formula, system, functional, remark, result
gaseous HfEt, name: ethylhafnium, r2SCAN-D4//ωB97X-D3(BJ), not checked against measurements, ionisation energy (vertical) 6.19 eV; adiabatic ionisation energy to the rearranged cation 6.12 eV
gaseous Ru(Me-amd)(CO), "name: carbonyl(N,N'-dimethylacetamidinato)ruthenium", B2GP-PLYP-D3(BJ)//ωB97X-D3(BJ), not checked against measurements, ionisation energy (vertical) 6.89 eV; adiabatic IP 6.57 eV; VEA 0.67 eV; adiabatic EA 1.16 eV; first VDE of the corresponding monoanion 1.73 eV
gaseous SnCl4(py), name: tetrachloro(pyridine)tin, r2SCAN-D4//ωB97X-D3(BJ), not checked against measurements, ionisation energy (vertical) 9.58 eV; VEA 1.08 eV; adiabatic EA 2.15 eV; first VDE of the corresponding monoanion 3.11 eV
gaseous SeI4, name: selenium tetraiodide, PBE0-D3(BJ)//ωB97X-D3(BJ), not checked against measurements, ionisation energy (vertical) 8.29 eV; adiabatic ionisation energy to the rearranged cation 7.56 eV; adiabatic electron affinity (rearranged anion) 3.81 eV
gaseous AsH(NH2), name: amidohydridoarsenic, PBE0-D3(BJ)//ωB97X-D3(BJ), not checked against measurements, ionisation energy (vertical) 7.68 eV; adiabatic IP 7.46 eV; VEA 0.20 eV; adiabatic EA 0.70 eV; first VDE of the corresponding monoanion 1.00 eV
gaseous TaO2Br, name: bromodioxotantalum, B2GP-PLYP-D3(BJ)//ωB97X-D3(BJ), not checked against measurements, ionisation energy (vertical) 10.99 eV; adiabatic IP 10.54 eV; VEA 2.52 eV; adiabatic EA 2.68 eV; first VDE of the corresponding monoanion 2.85 eV
gaseous IrCp(NCMe), name: (acetonitrile)(cyclopentadienyl)iridium, B2GP-PLYP-D3(BJ)//ωB97X-D3(BJ), not checked against measurements, ionisation energy (vertical) 5.72 eV; adiabatic IP 5.59 eV
gaseous TaCl4, name: tantalum tetrachloride, PBE0-D3(BJ)//ωB97X-D3(BJ), not checked against measurements, ionisation energy (vertical) 7.63 eV; adiabatic IP 7.13 eV; VEA 1.56 eV
gaseous Al(CF3)Cl, name: chloro(trifluoromethyl)aluminium, ωB97M-V//ωB97X-D3(BJ), not checked against measurements, ionisation energy (vertical) 8.79 eV; adiabatic ionisation energy to the rearranged cation 6.35 eV; VEA 1.96 eV; adiabatic EA 2.50 eV; first VDE of the corresponding monoanion 2.91 eV
gaseous Ir(OAc)3, name: tris(acetato)iridium, r2SCAN-D4//ωB97X-D3(BJ), not checked against measurements, ionisation energy (vertical) 7.66 eV; adiabatic IP 7.52 eV; adiabatic EA 1.16 eV; first VDE of the corresponding monoanion 2.69 eV
gaseous TaCl5(PH3), name: pentachloro(phosphine)tantalum, B2GP-PLYP-D3(BJ)//ωB97X-D3(BJ), not checked against measurements, ionisation energy (vertical) 10.41 eV; VEA 1.95 eV; adiabatic EA 2.28 eV; first VDE of the corresponding monoanion 2.61 eV
gaseous OsBr, name: osmium monobromide, r2SCAN-D4//ωB97X-D3(BJ), "not checked against measurements; includes a large, rough spin-orbit shift", ionisation energy (vertical) 8.46 eV; adiabatic IP 8.45 eV; VEA 1.65 eV; adiabatic EA 1.84 eV
gaseous Ru(CO)3(NH3), name: amminetricarbonylruthenium, ωB97M-V//ωB97X-D3(BJ), not checked against measurements, ionisation energy (vertical) 7.34 eV; adiabatic IP 6.46 eV; VEA 0.25 eV; adiabatic EA 0.52 eV; first VDE of the corresponding monoanion 1.13 eV
gaseous ZnMe(vinyl), name: methyl(vinyl)zinc, CCSD(T)//ωB97X-D3(BJ), not checked against measurements, ionisation energy (vertical) 9.55 eV; adiabatic IP 9.07 eV
gaseous Ni(O)H, name: hydridooxonickel, ωB97M-V//ωB97X-D3(BJ), not checked against measurements; a ground state's spin is unsure, ionisation energy (vertical) 10.86 eV; adiabatic ionisation energy to the rearranged cation 6.34 eV; VEA 2.56 eV; adiabatic EA 2.67 eV
gaseous Ru(allyl)2(CO)2, name: bis(allyl)dicarbonylruthenium, B2GP-PLYP-D3(BJ)//ωB97X-D3(BJ), not checked against measurements, ionisation energy (vertical) 8.44 eV; adiabatic IP 7.68 eV; adiabatic electron affinity (rearranged anion) 0.29 eV; vertical detachment energy of the rearranged anion 1.76 eV
gaseous PMe2Ph, name: dimethyl(phenyl)phosphine, ωB97M-V//ωB97X-D3(BJ), not checked against measurements, ionisation energy (vertical) 8.14 eV; adiabatic IP 7.46 eV
gaseous AlCl(SH), name: chloro(sulfanyl)aluminium, ωB97M-V//ωB97X-D3(BJ), not checked against measurements, ionisation energy (vertical) 8.25 eV; adiabatic IP 7.37 eV; VEA 1.72 eV; adiabatic EA 2.22 eV; first VDE of the corresponding monoanion 2.59 eV
gaseous TiH2F2, name: difluorodihydridotitanium, ωB97M-V//ωB97X-D3(BJ), not checked against measurements, ionisation energy (vertical) 12.08 eV; adiabatic ionisation energy to the rearranged cation 8.06 eV; VEA 1.37 eV; adiabatic EA 1.83 eV; first VDE of the corresponding monoanion 2.20 eV
gaseous SiCl3(OMe), name: trichloro(methoxy)silane, ωB97M-V//ωB97X-D3(BJ), not checked against measurements, ionisation energy (vertical) 11.38 eV; adiabatic IP 10.60 eV; adiabatic EA 0.32 eV; first VDE of the corresponding monoanion 2.49 eV
gaseous MeNO2, name: nitromethane, CCSD(T)//ωB97X-D3(BJ), -, ionisation energy (vertical) 11.53 eV; adiabatic IP 11.14 eV; adiabatic EA 0.16 eV
gaseous GeH2(OMe2), name: (dimethyl ether)dihydridogermanium, B2GP-PLYP-D3(BJ)//ωB97X-D3(BJ), not checked against measurements, ionisation energy (vertical) 8.01 eV; adiabatic IP 7.23 eV; adiabatic electron affinity EA_ad (anion fragments into a weakly bound complex) 0.51 eV; negative-ion vertical detachment energy (ion made up of loosely held fragments) 1.24 eV
gaseous MoSCl3, name: trichlorosulfidomolybdenum, B2GP-PLYP-D3(BJ)//ωB97X-D3(BJ), not checked against measurements, ionisation energy (vertical) 7.95 eV; adiabatic IP 7.86 eV; VEA 2.50 eV; adiabatic EA 2.90 eV
gaseous GeF2Br2, name: dibromodifluorogermane, CCSD(T)//ωB97X-D3(BJ), -, ionisation energy (vertical) 11.62 eV
gaseous LuOF, name: fluorooxolutetium, PBE0-D3(BJ)//ωB97X-D3(BJ), not checked against measurements, ionisation energy (vertical) 8.91 eV; adiabatic IP 8.39 eV; VEA 1.50 eV; adiabatic EA 1.56 eV; first VDE of the corresponding monoanion 1.64 eV
gaseous GaF2(NH2), name: amidodifluorogallium, r2SCAN-D4//ωB97X-D3(BJ), this method's mean absolute error is over its lab check's limit, ionisation energy (vertical) 10.69 eV
gaseous C2HCl3, name: trichloroethylene, r2SCAN-D4//ωB97X-D3(BJ), this method's mean absolute error is over its lab check's limit, ionisation energy (vertical) 9.24 eV; adiabatic EA 0.71 eV
gaseous AlClBr2, name: dibromochloroaluminium, B2GP-PLYP-D3(BJ)//ωB97X-D3(BJ), -, ionisation energy (vertical) 10.95 eV; adiabatic IP 10.51 eV
gaseous RhH(PF3), name: hydrido(trifluorophosphine)rhodium, CCSD(T)//ωB97X-D3(BJ), not checked against measurements, ionisation energy (vertical) 8.40 eV; adiabatic IP 8.07 eV; VEA 0.71 eV; adiabatic EA 1.43 eV; first VDE of the corresponding monoanion 2.85 eV
gaseous FCN, name: cyanogen fluoride, ωB97M-V//ωB97X-D3(BJ), -, ionisation energy (vertical) 13.41 eV; adiabatic IP 13.06 eV; adiabatic EA 0.36 eV
gaseous IrMeF2, name: difluoro(methyl)iridium, CCSD(T)//ωB97X-D3(BJ), not checked against measurements, ionisation energy (vertical) 9.96 eV; adiabatic IP 9.88 eV; VEA 1.91 eV; adiabatic EA 2.25 eV; first VDE of the corresponding monoanion 2.50 eV
gaseous Cu(OMe)2, name: dimethoxocopper, PBE0-D3(BJ)//ωB97X-D3(BJ), not checked against measurements, ionisation energy (vertical) 8.90 eV